Calculated properties

compound & system & method & remark & result \\
\hline
H interstitial at the asymmetric Σ75 (3 $\bar{4}$ 0)/(2 $\bar{1}$1 10) grain boundary in bcc Mo (52.2°) & site ranked 190 of 210 from the most stable by a learned potential, 0.67 solute atoms per nm² & PBEsol + Landauer transport & the same calculation in r2SCAN missed its lab check on pure metals' clean boundaries & additional specific resistance due to the solute 0.002 fΩ m²; specific resistance 0.909 fΩ m²; mean electron reflection probability for incidence from the (3 $\bar{4}$ 0) grain 52.8 %; mean electron reflection probability for incidence from the (2 $\bar{1}$1 10) grain 52.1 %; area-normalised Landauer conductance, G/A 0.5777 ×10¹⁵ S/m² \\
Ta-doped Σ7 (111) twist grain boundary in fcc Cu & substituting for Cu, 2.58 solute atoms per nm² & PBEsol + Landauer transport & the same calculation in r2SCAN missed its lab check on pure metals' clean boundaries; the solute changed the boundary's structure; may not be converged & additional specific resistance due to the solute 0.353 fΩ m²; specific resistance 0.459 fΩ m²; electron reflection coefficient R (mean) 33.8 %; area-normalised Landauer conductance, G/A 0.7369 ×10¹⁵ S/m² \\
Mo at the Σ5 (310)[001] symmetric tilt grain boundary in bcc W & substituting for W, 1.26 solute atoms per nm² & LAK + Landauer transport & the same calculation in r2SCAN missed its lab check on pure metals' clean boundaries; may not be converged & additional specific resistance due to the solute -0.010 fΩ m²; specific resistance 1.28 fΩ m²; electron reflection coefficient R (mean) 49.4 %; area-normalised Landauer conductance, G/A 0.3872 ×10¹⁵ S/m² \\
O in fcc Ir (at the Σ5 (001) twist GB) & substituting for Ir, 1.35 solute atoms per nm² & LAK + Landauer transport & the same calculation in r2SCAN missed its lab check on pure metals' clean boundaries; may not be converged & additional specific resistance due to the solute 0.084 fΩ m²; specific resistance 0.707 fΩ m²; electron reflection coefficient R (mean) 58.5 %; area-normalised Landauer conductance, G/A 0.8269 ×10¹⁵ S/m² \\
Zn at the (21-31) twin boundary in hcp Ru & substituting for Ru, 3.21 solute atoms per nm² & r2SCAN + Landauer transport & this method missed its lab check on pure metals' clean boundaries; may not be converged & additional specific resistance due to the solute 0.117 fΩ m²; specific resistance 0.885 fΩ m²; electron reflection coefficient R (mean) 57.3 %; area-normalised Landauer conductance, G/A 0.6472 ×10¹⁵ S/m² \\